Rh(211): cyclo[CCCH2CH2CCCH2CH]* → cyclo[CCCH2CHCCCHCH2]* + H* was studied in optB88-vdW//rev-vdW-DF2 (remark: the same calculation in rev-vdW-DF2 missed its lab check), where its intrinsic activation energy of the surface step, from the adsorbed reactant equals 0.76 eV.
Within LAK on r²SCAN geometries, a Zn atom (neighbours O at 1.95, 1.98 and 1.99 Å; nearest metal Zn at 2.65 Å; 2.04 Å from the defect) at an O vacancy holding one H (charge 0; as H on metal; the missing O was bonded to 1 In and 3 Zn; nearest metals Zn at 2.0 Å, Zn at 2.2 Å, Zn at 2.3 Å, In at 2.4 Å and Zn at 2.7 Å) in amorphous indium-zinc oxide (1:2 In:Zn) (remark: a learned potential made the glass; it may ionize in a larger cell; this form is never the stable one in HSE06) is found to have a s-channel spin population in the atom's projector augmented-wave sphere of 0.054 electrons, a p-projected spin density integrated over the atomic PAW sphere of 0.057 electrons and a d-orbital spin population in the atom's PAW sphere of 0.009 electrons.